Within PET-OMAD-S (machine-learned potential), chalcopyrite cadmium silicon phosphide is found to have a lowest optical-branch frequency at the BZ center (negative for an imaginary mode) of 62.29 cm^-1. YAu2Sn (I4/mmm) was studied in DFT-r2SCAN, where its basal-plane resistivity scaling figure of merit (ρ0λ) equals 11.86 10⁻¹⁶ Ω m² and its product of resistivity and electron mean free path along the c direction equals 11.93 10⁻¹⁶ Ω m². Within DFT-HSE06, trigonal ordered In₀.₅Al₀.₅N (P3m1) (+1% biaxial strain in the (11-20) plane, other dimensions held) is found to have a computed min. direct gap of 1.963 eV. As measured, In0.5Al0.5N (alloy, wurtzite, P63mc) has an optical gap of 2.56 eV (film, sputtered on sapphire, degenerate n-type 10^20-10^21 cm-3, Burstein-Moss shifted). Within r²SCAN+rVV10, monoclinic In₃GaTe₂S₂ (Cm) (remark: doubtful: it includes the strain energy of another functional's geometry) is found to have a formation enthalpy of -0.54 eV atom⁻¹. Within DFT-PBEsol, tetragonal SrMg₂PtGa intermetallic (I4mm) (remark: without LO-TO splitting) is found to have a highest-frequency Γ mode without LO–TO splitting of 274 cm^-1. Ga3AlAs2Bi2 (Pmm2) was studied in DFT-PBEsol (remark: without LO-TO splitting), where its highest-frequency Γ mode without LO–TO splitting equals 324 cm^-1. Within PBEsol+D3(BJ), hexagonal ordered Ge₀.₅Si₀.₅C (P-6m2) (+0.5% uniaxial strain along [11-20]) is found to have a computed min. direct gap of 1.664 eV. Within DFT-PBEsol, RbLi2AsBr6 (R-3) is found to have a volume per atom of 31.5 Å³/atom. TiTaCu (P4/nmm) (at 9 GPa) was studied in GAM, where its near-Fermi-level density of states (DOS, window half-width ≈ 0.2 eV) equals 0.967 states/eV per atom. orthorhombic zirconium niobium vanadium nitride Zr₂NbVN₄ (Pmm2) was studied in DFT-r2SCAN, where its formation enthalpy equals -1.47 eV atom⁻¹. Within sX-LDA, monoclinic CdZn₂HgSeTe₃ (Cm) (+1% biaxial strain in the (001) plane) is found to have a computed energy band gap of 0.92 eV. Within PBEsol+DMFT, tetragonal lanthanum manganese zinc nitride La₆MnZnN₂ (I4/mmm) (-1.2% biaxial strain in the (110) plane) is found to have a computed energy band gap of 0.00 eV. CaMg5N4 (C2) was studied in DFT-r2SCAN, where its ω_max(Γ) of the simulation cell equals 583.4 cm^-1 and its ΔE_mix vs. R-3c Ca₃N₂ and R-3c Mg₃N₂ equals 27.37 meV atom⁻¹. Within r²SCAN+SOC, tetragonal calcium hafnium selenide Ca₂HfSe₄ (I4/mmm) is found to have a volume per atom of 27.9 Å³/atom. Within DFT (LDA), rhombohedral Ge₇S₅SeTe (R3m) is found to have a computed min. direct gap of 0.312 eV. Within DFT-PBEsol, hexagonal strontium lithium antimonide SrLiSb (P-6m2) is found to have a lowest optical-branch frequency at the BZ center (negative for an imaginary mode) of 87.29 cm^-1.